According to r²SCAN, indium gallium phosphide (InGa6P7) (#119) has an electron band mass of 0.32 m_0.

At the r²SCAN level, YGaCO (R-3m) shows an electron band mass of 0.53 m_0.

According to TM, strontium beryllium phosphide (SrBe2P2) (#139) has an electron band mass of 0.38 m_0.

According to WC, calcium gold nitride (Ca2AuN) (#160) has an electron band mass of 0.18 m_0.

At the GGA-PBEsol level, CdGa4P4Se (R3m) shows an electron band mass of 0.10 m_0.

According to optB88-vdW, FrRbCuAgTe2 (C2/m) (remark: doubtful: the gap is so narrow that the bands may be inverted) has an electron band mass of 0.05 m_0.

At the r²SCAN level, Li3AsSe3S (Cm) (remark: doubtful) shows an electron band mass of 0.98 m_0.

At the r2SCAN+rVV10 level, lead bismuth indium sulfide (Pb2BiInS5) (#36) (remark: doubtful) shows an electron band mass of 0.35 m_0.